Calculations on methoxo(methyl)bis(methylcyclopentadienyl)hafnium adsorbed on α-cristobalite SiO$_2$(101) with a surface Si-H density of 4.9 nm⁻² (1.63 nm² cell, gas at 10 Pa) with transition-state theory on r2SCAN+rVV10 (remark: not checked against measurements) yield a log10 of the equilibrium site occupancy (fraction of sites) by the intact molecule at 250 °C, neglecting reactions of -9.4.
Calculations on HfCl4 adsorbed on a full inhibitor layer of pyridine (bound by pyridine → C5H4N* + H*; 2.0 per nm²) on amorphous MoO3 with 4.1 OH per nm² (a model of molybdenum's native oxide) (1.46 nm² cell) with HSE06-D3(BJ)//r2SCAN+rVV10 (remark: not checked against measurements; its electronic state is in doubt; one patch of a glass that a learned potential made) yield a ΔE$_{ads}$ for the molecularly adsorbed state (negative = stable) of -2.21 eV.
With transition-state theory on rev-vdW-DF2//r2SCAN+rVV10, we obtain for the reaction [C2H3O2]* + CoCp(CO)2 → [C2H3O2]Co(C5H5)(CO)* + CO (CoCp(CO)2 = dicarbonyl(cyclopentadienyl)cobalt) at a full inhibitor layer of acetic acid (bound by AcOH → C2H3O2* + ½ H2; 7.6 per nm²) on clean Ru(0001) (1.57 nm² cell, gas at 10 Pa) (remark: not checked against measurements; its electronic state is in doubt; with estimated vibrations) an Arrhenius E$_a$ of the reaction from the adsorbed state at 250 °C of 2.36 eV, a log10 k$_{fwd}$ (k$_{fwd}$ in s⁻¹, adsorbed reactant) at 250 °C of -11.1, a log10 of the rate constant of the reverse reaction in s⁻¹ at 250 °C of 9.8 and a log10 of the reaction probability per surface collision at 250 °C of -25.8.
Calculations on the initial uptake of bis(acetylacetonato)dicarbonylruthenium with no inhibitor on H-Si(100) (2×1, singly terminated dimer atoms) relative to a-SiO$_2$ at a surface OH coverage of 4.1 nm⁻² (precursor at 10 Pa) with transition-state theory on ωB97M-V//r2SCAN+rVV10 (no better than guessing on published processes) (remark: r2SCAN+rVV10 missed its lab check on sticking probabilities; first steps on ideal surfaces, not a film's selectivity; one patch of a glass that a learned potential made; the limits are for a further step that takes 1 s or no time; the slab has a lower form; this approach missed its lab check on selectivity; uptake on H-terminated Si may be too low; uptake on SiO2 is rough) yield a lower-limit uptake-rate ratio of hydrogen-passivated silicon to SiO$_2$ at 150 °C (log10 scale) of -11.3 and an upper limit of log10 selectivity (ratio of uptake rates) for H-terminated Si over SiO$_2$ at 150 °C of -6.7.
Calculations on H2 adsorbed on β-Si3N4(0001) with 6.0 OH and 6.0 NH per nm², carrying the product of O-H* + Mo(NMe2)4 → O-Mo(NMe2)3* + HNMe2 (1.50 nm² cell) with r2SCAN+rVV10 (remark: not checked against measurements; a bond of the adsorbed molecule is much longer than in the gas; the precursor's own reaction is doubtful; the slab has a lower form) yield a ΔE$_{ads}$ for the molecularly adsorbed state (negative = stable) of -0.06 eV.
Calculations on the reaction HfCl4 → HfCl3* + Cl* at a full inhibitor layer of acetic acid (bound by AcOH → C2H3O2* + ½ H2; 5.2 per nm²) on bare TaN(100), cubic phase, distorted (1.54 nm² cell, gas at 10 Pa) with transition-state theory on rev-vdW-DF2//r2SCAN+rVV10 (remark: not checked against measurements; its electronic state is in doubt; the ideal slab's distortion is peculiar to this cell; with estimated vibrations) yield a log10 k$_{fwd}$ (k$_{fwd}$ in s⁻¹, adsorbed reactant) at 250 °C of -8.5.
With transition-state theory on r2SCAN+rVV10, we obtain for the reaction MoO2(acac)2 → MoO(acac)2* + O* (MoO2(acac)2 = bis(acetylacetonato)dioxomolybdenum) at a full inhibitor layer of butanethiol (bound by BuSH → C4H9S* + ½ H2; 6.1 per nm²) on bare W(110) (1.48 nm² cell, gas at 10 Pa) (remark: not checked against measurements; from a constrained structure, not a true saddle; the final products' energy is unknown; with estimated vibrations) a log10 of the site-normalized net reaction rate in s⁻¹ at 150 °C, with competing channels neglected of -68.1, a log10 of the site-normalized net reaction rate in s⁻¹ at 250 °C, with competing channels neglected of -56.2 and a log10 of the site-normalized net reaction rate in s⁻¹ at 350 °C, with competing channels neglected of -48.0.
With r2SCAN+rVV10, we obtain for a full inhibitor layer of 1-hexene (bound by BuCHCH2 → C6H11* + ½ H2) on bare TiN(100) slab (1.78 nm² cell, 3.4 molecules per nm²) (remark: its electronic state is in doubt; the full layer is unfavourable at 200 °C and 100 Pa; this layer may not form) a mean C–Ti bond distance between adsorbate and surface of 2.41 angstrom, a mean Bader (QTAIM) charge of a molecule's largest adsorbed fragment of -0.55 e and a change in the cell's dipole moment from the uninhibited surface (positive if its positive end points outward) of -0.64 e Å.
Calculations on the reaction Ru(chd)(CO)2* + H2 → RuH(CO)2(chd·H)* on hydroxylated monoclinic ZrO2(-111), with 4.5 bridging OH per nm², carrying the product of Ru(chd)(CO)3 → Ru(chd)(CO)2* + CO (1.33 nm² cell) with optB88-vdW//r2SCAN+rVV10 (remark: not checked against measurements; other bonds change too; the adsorbed and transition states count from slightly different forms of the surface; the reference surface relaxed to a lower form; the saddle may be that of another motion) yield a barrier height measured from the adsorbed state of 0.90 eV.
Calculations on the reaction Ru(EtCp)2 → Ru(EtCp)* + EtCp* (Ru(EtCp)2 = bis(ethylcyclopentadienyl)ruthenium) at a full inhibitor layer of aniline (bound by aniline → C6H6N* + ½ H2; 3.0 per nm²) on clean Rh(111) (0.99 nm² cell) with r2SCAN+rVV10 (remark: not checked against measurements; an unconfirmed saddle; crowded by its periodic images; r2SCAN+rVV10's magnetism here may be an artefact; the inhibitors move aside, over an unknown barrier) yield a barrier height measured from the adsorbed state of 4.05 eV.
With transition-state theory on rev-vdW-DF2//r2SCAN+rVV10, we obtain for tricarbonyl(trimethylenemethane)ruthenium adsorbed on a full inhibitor layer of butanethiol (bound by BuSH + F* → C4H9S* + HF; 4.2 per nm²), less one molecule per cell, on amorphous HfO$_2$ with 6.7 × 10¹⁴ F atoms/cm² (1.19 nm² cell, gas at 10 Pa) (remark: not checked against measurements; one patch of a glass that a learned potential made; the slab has a lower form; with estimated vibrations) a log10 of the equilibrium site occupancy (fraction of sites) by the intact molecule at 250 °C, neglecting reactions of -8.4.
With rev-vdW-DF2//r2SCAN+rVV10, we obtain for MoCl5 adsorbed on a full inhibitor layer of aniline (bound by aniline → C6H6N* + ½ H2; 2.4 per nm²) on clean Ta(110) (1.23 nm² cell) (remark: not checked against measurements; the adsorbed precursor is ionized, so this holds only at about one per cell) a ΔE$_{ads}$ for the molecularly adsorbed state (negative = stable) of -2.01 eV.
With transition-state theory on rev-vdW-DF2//r2SCAN+rVV10, we obtain for the reaction Hf(NEtMe)4 → C12H31HfN4* + H* (by C-H scission; Hf(NEtMe)4 = tetrakis(ethylmethylamido)hafnium) on NiSi(010) without adsorbates, in the Pnma convention that takes b as the shortest axis (2.26 nm² cell, gas at 10 Pa) (remark: this method missed its lab check on sticking probabilities; the slab has a lower form; with estimated vibrations) an Arrhenius E$_a$ of the reaction from the adsorbed state at 250 °C of 0.97 eV, a log10 k$_{fwd}$ (k$_{fwd}$ in s⁻¹, adsorbed reactant) at 250 °C of 3.8, a log10 of the rate constant of the reverse reaction in s⁻¹ at 250 °C of 9.1 and a log10 of the reaction probability per surface collision at 250 °C of 0.0.
Calculations on the reaction Ta(NtBu)(NMe2)3 → C10H26N4Ta* + H* (by C-H scission; Ta(NtBu)(NMe2)3 = (tert-butylimido)tris(dimethylamido)tantalum) at a full inhibitor layer of aniline (bound by aniline → C6H6N* + ½ H2; 5.4 per nm²), less one molecule per cell, on clean Cu(111) (1.48 nm² cell) with r2SCAN+rVV10 (remark: not checked against measurements; a product has no bond to the surface, and might desorb) yield a reaction energy before product desorption, relative to the separated reactants of 0.20 eV.
With transition-state theory on optB88-vdW//r2SCAN+rVV10, we obtain for the reaction MoF6 → MoF4* + F* + F* at a full inhibitor layer of acetylacetone (enol) (bound by Hacac → C5H7O2* + ½ H2; 3.3 per nm²) on bare Mo(110) (1.54 nm² cell, gas at 10 Pa) (remark: not checked against measurements; each molecule is taken to wait as the bound ion; the adsorbed precursor is ionized, so this holds only at about one per cell; the inhibitors move aside, over an unknown barrier; the product can fall back, so it assumes a further step that takes 1 s; with estimated vibrations) a log10 of the site-normalized net reaction rate in s⁻¹ at 250 °C, with competing channels neglected of -6.5, a log10 of the site-normalized net reaction rate in s⁻¹ at 400 °C, with competing channels neglected of -5.8 and a log10 of the site-normalized net reaction rate in s⁻¹ at 550 °C, with competing channels neglected of -6.8.
Calculations on dicobalt hexacarbonyl tert-butylacetylene adsorbed on bare Co(0001) (1.47 nm² cell) with r2SCAN+rVV10 yield a closest C···Co contact, C of the molecule to Co of the surface of 1.94 angstrom, a closest H···Co contact, H of the molecule to Co of the surface of 1.62 angstrom, a min. d(Co···Co) between adsorbate and surface of 2.41 angstrom, an adsorption-induced elongation of the molecule's longest-stretched C-Co bond of 18 % and an adsorbate net charge from Bader analysis of -2.50 e.